DFT results

With LAK on r2SCAN geometries, we obtain for a Ga atom (bonded to 5 O; to 6 O without the defect; 2.77 Å from the defect) at an O vacancy holding two H (charge +2; as one H on metal and a hydroxyl; the missing O was bonded to 1 In, 1 Ga and 2 Zn; nearest metals Ga at 1.7 Å, Zn at 2.1 Å, Zn at 2.3 Å, In at 2.8 Å and Ga at 3.5 Å) in amorphous InGaZnO_x (In/Ga/Zn molar ratio 1/3/2) (remark: such values missed their lab check; a learned potential made the glass) a nuclear quadrupole coupling constant C_Q of ⁷¹Ga of 13.4 MHz.

Calculations on HBr on beta-Si3N4 (0001) having 6.0 NH2/nm² plus 6.0 NH/nm² (coverage 0.67 per nm², reacted: split into Br (unbound) and H (on N), 1 Br-H bond opened) with r2SCAN+rVV10 (remark: not checked against measurements; other products may be lower) yield an adsorption energy with surface reaction, referenced to the gas-phase molecule (exothermic negative) of -1.22 eV.

Calculations on a 3-atom Sb cluster on TiN(111), with a full layer of NH in the places of the next N (unreacted with the surface) with r2SCAN+rVV10 (remark: this method missed its lab check; an idealized termination) yield an energy of the heaped or upright form less the flat-lying form of 0.27 eV.

With DFT (r2SCAN), we obtain for a Zn atom (bonded to 4 O; 2.57 Å from the defect) at interstitial H (charge -1; as H on metal; nearest metals Zn at 1.7 Å, In at 1.9 Å, Zn at 2.6 Å, Ga at 2.8 Å and Ga at 3.0 Å) in amorphous InGaZnO4 (cooled at 270 K/ps) (remark: such values missed their lab check; a learned potential made the glass; usually not the lowest form at this charge; the sign means little, as η is near 1) a nuclear quadrupole coupling constant C_Q of ⁶⁷Zn of 16.2 MHz and a η (EFG) of 0.92.

Calculations on the V_O-V_Si associate in quartz (silica) (space group P3221) (charge -1, spin 1/2, about C1 symmetry, nucleus: Si with 4 O at 1.60 to 1.65 Å, 3.74 Å from the atom with the most spin) with r2SCAN on HSE06 geometries yield a ∫(ρ↑ − ρ↓) dV over the atom's Voronoi cell of 0.008 electrons.

Calculations on the reaction Si-O + HCl → Si-Cl + H-O of one molecule with one Si-O bond in Si22C22O33H66 model of organosilicate glass (SiCOH) with a methyl-to-silicon ratio of 1 (at one 1.64 Å bond picked for a low transition state, with the attacked Si bonded to O at 1.61, O at 1.64, O at 1.64 and C at 1.84 Å, and the leaving O to 2 Si at an angle of 127° to the bond, in the product) with r2SCAN+rVV10 (remark: the glass is a bond-switching model) yield a QTAIM charge of the attacked Si center of 3.07 e, a q_Bader(leaving O) of -1.46 e, an atoms-in-molecules (AIM) net charge of the molecule's chlorine of -0.78 e and an atoms-in-molecules (AIM) net charge of the transferred hydrogen of 0.64 e.

With rev-vdW-DF2, we obtain for Ru(dmpd)2 adsorbed on Ru(10-15) (dmpd: 2,4-dimethylpentadienyl) (remark: this method missed its lab check on binding energies; some starts fell apart, so it may be short-lived) a Gibbs free energy change on adsorption (harmonic) at 200 °C and 10 Pa of -3.49 eV, a Gibbs free energy change on adsorption (harmonic) at 300 °C and 10 Pa of -3.20 eV and a Gibbs free energy change on adsorption (harmonic) at 400 °C and 10 Pa of -2.91 eV.

Calculations on the first transition state in the aqueous cleavage of the Zn-O bond of Zn(OH)(H2O)2-OSn(OH)3 (a cluster model of an oxide of In, Ga, Zn or Sn, such as IGZO or ITO) by HF2⁻ (3 further explicit waters, etchant at 1 mol/L, a path on which the metal first binds the new group; at this point: Zn-F forms) with B3LYP-D4/C-PCM yield a Zn-O bond distance (bond to the leaving group) of 1.967 angstrom, an imaginary frequency magnitude of 109 cm^-1, a Zn···F distance for the bond being formed of 2.557 angstrom and a ∠(incoming group···central atom–leaving group) of 82 °.

Calculations on the gas-phase reaction AsH2(NHtBu) → AsH + tBuNH2 with transition-state theory on CCSD(T)//PBE0-D3(BJ) (remark: not checked against measurements; the products need a change of spin) yield a log10 of the high-pressure-limit rate constant in s⁻¹ at 200 °C of -7.0, a log10 of the high-pressure-limit rate constant in s⁻¹ at 300 °C of -3.4 and a log10 of the high-pressure-limit rate constant in s⁻¹ at 400 °C of -0.9.

With B3LYP-D4/C-PCM, we obtain for the seventh intermediate in the aqueous cleavage of the Si-N bond of Si(NH2)2F-NHSiH3 (a cluster model of silicon nitride) by water (helped by H2PO4⁻) (3 further explicit waters, etchant at 1 mol/L, associative path; at this point: adduct) a Si-N bond distance (bond to the leaving group) of 1.953 angstrom.

With DFT (r2SCAN), we obtain for a Ga atom (bonded to 5 O; 3.23 Å from the defect) at interstitial H (charge +1; as a hydroxyl; nearest metals Zn at 2.3 Å, Zn at 2.5 Å, In at 2.7 Å, Ga at 2.9 Å and Ga at 3.0 Å) in amorphous In-Ga-Zn oxide (In:Ga:Zn = 2:2:1) (remark: such values missed their lab check; a learned potential made the glass; includes a lasting rearrangement of the glass) a nuclear quadrupole coupling constant C_Q of ⁷¹Ga of 10.9 MHz and a η (EFG) of 0.55.

With LDA + Kubo-Greenwood on PBEsol geometries, we obtain for a random distribution of nitrogen vacancies in trigonal ditantalum nitride (space group P-3m1) (6.1 defects per 100 lattice sites, i.e. 18% of the N sublattice, static lattice, directionally averaged) (remark: not checked against measurements; a cell changed shape, which a film might not allow) a ρ_res of 78.9 μΩ-cm and a residual electrical resistivity normalized by defect concentration of 13 μΩ cm per % of sites.

With optB88-vdW//r2SCAN+rVV10, we obtain for HfCl4 adsorbed on a full inhibitor layer of 2,2,6,6-tetramethyl-3,5-heptanedione (enol) (bound by Hthd → C11H19O2* + ½ H2; 1.3 per nm²) on bare Cu(111) (1.48 nm² cell) (remark: not checked against measurements; the inhibitors move aside, over an unknown barrier) a molecular adsorption energy, E(surface + molecule) − E(surface) − E(molecule) of -0.75 eV.

With B2GP-PLYP-D3(BJ)//ωB97X-D3(BJ), we obtain for the gas-phase ion-pair formation e⁻ + InMe(iBu) → InMe⁻ + iBu⁺ (rearranged) + e⁻ (remark: not checked against measurements) a 0 K thermochemical limit for the reaction of 7.27 eV.

Calculations on single Pt atom on freestanding 1H-MoSe2 monolayer with one Se vacancy in the top Se layer (initial adsorption site, atom arriving from below) with r2SCAN+rVV10 (remark: this method missed its lab check) yield a z (mid-plane of the sheet = 0) of -2.78 angstrom.

With ωB97M-V/SMD//B3LYP-D4, we obtain for the aqueous HF + SiF3(OGe(OH)3) reaction that gives SiF4 + Ge(OH)4 (undissociated species, c = 1 mol/L, pure H2O as implicit solvent only) (remark: checked against only a few measurements; the continuum hydrates HF too weakly) a ΔG at 25 °C of -15.2 kJ/mol and a ΔE_rxn (electronic) of -7.1 kJ/mol.

With LAK on r2SCAN geometries, we obtain for an O atom (bonded to 1 Ga and 2 Zn at 1.84 to 1.93 Å) (the higher in coupling of 2 such) in amorphous InGaZnO_x (In/Ga/Zn molar ratio 1/1/2) (non-defective cell, melt-quench realization 5) (remark: such values missed their lab check; a learned potential made the glass) an oxygen-17 quadrupolar coupling C_Q of 4.04 MHz.

With LAK on r2SCAN geometries, we obtain for SnO2 (P42/mnm) with Cl on 3.12% of the O sites (1.7×10²¹ cm⁻³) (periodic array of neutral dopants, at the undoped r2SCAN lattice, site symmetry mm2, no spin-orbit coupling) (remark: not checked against measurements; another form is close in energy, and other methods may prefer it) an rms electron–impurity matrix element times supercell volume at momentum transfer 0.82 Å⁻¹, 1.90 eV from the band edge of 26 eV Å³.

With DFT (r2SCAN), we obtain for an O atom (bonded to 1 In, 1 Ga and 2 Zn; 3.64 Å from the defect) at an O vacancy holding two H (charge +2; as one H on metal and a hydroxyl; the missing O was bonded to 4 In; nearest metals In at 2.0 Å, In at 2.2 Å, In at 2.3 Å, In at 2.5 Å and Ga at 3.5 Å) in amorphous In-Ga-Zn oxide (In:Ga:Zn = 3:1:2) (remark: not checked against measurements; a learned potential made the glass; includes a lasting rearrangement of the glass; without the cell's charged background, about 0.2 eV higher per unit of positive charge; with the core hole its sign may differ) an initial-state O 1s binding energy relative to the average for oxygen in the defect-free film of 0.85 eV and an initial-state chemical shift of the O 1s XPS binding energy from the same atom's defect-free value of 0.09 eV.

Calculations on a C atom (in C6H6N; bonded to H and 2 C, and to 2 Mo of the surface; one of 2 alike) of the adsorbed product of the step aniline → NHPh* + H* (aniline dissociates at a bond to H) on uncovered (110) face of molybdenum (0.89 nm⁻² coverage) with r2SCAN+rVV10 (remark: the product may have lower forms) yield a r(C-H) of 1.09 angstrom, a length of the shortest carbon–carbon bond of 1.43 angstrom, a max. C-C bond distance of 1.45 angstrom, a distance from C to the nearest surface Mo atom of 2.53 angstrom, a longest C–Mo bond length to the surface of 2.64 angstrom and a vertical distance above the highest heavy atom of the adsorbate-free surface of 2.3 angstrom.

Calculations on Ca-substituted perovskite BaZrO3 (4 Ca on Ba sites per 8 formula units) (one quasi-random cell, stress-free, space group Pm) with r2SCAN+rVV10 (remark: not checked against measurements) yield an ECoN(Ca) of 6.3, a maximum deviation of calcium from its ideal crystallographic position of 0.39 angstrom, a mean bond distance around Zr of 2.101 angstrom, a shortest bond distance involving zirconium of 2.057 angstrom, an ECoN(Zr) of 6 and a maximum deviation of zirconium from its ideal crystallographic position of 0.11 angstrom.

With PBEsol on rescaled r2SCAN geometries, we obtain for Br bound to the Al vacancy in tetragonal copper dialuminide (space group I4/mcm) (Br adjacent to 6 Al and 4 Cu) (remark: not checked against measurements; the small cell strains the interstitial, raising its energy) a binding energy of interstitial bromine to the vacancy excluding ZPE (positive for attraction) of 2.15 eV and a trapping energy of interstitial bromine at the vacancy (positive if trapping is favourable, including r2SCAN zero-point energy) of 2.16 eV.

Calculations on the reaction SiH2ClBr(g) → SiH2Br(g) + Cl(g) with ωB97M-V//ωB97X-D3(BJ) (remark: not checked against measurements) yield a BDE at 0 K of 4.72 eV.

With rev-vdW-DF2 with HSE06 band edges, we obtain for the point defect Ru_Mo in 2H-molybdenum ditelluride (atoms exchanged with reservoirs of the pure elements) (remark: not checked against measurements) a formation energy with the Fermi level at midgap of 1.18 eV and a favored charge state for the Fermi level at the gap center of 0.00 e.